Calculated properties

| Crystal | Space group | Functional | Volume per atom [Å³/atom] |
|---|---|---|---|
| BaSrHf2O6 | P4/mmm | DFT (PBE) | 14.5 |
| Pd3CoGeSi3 | #6 | PET-MAD-S 1.6 (machine-learned potential) | 14.2 |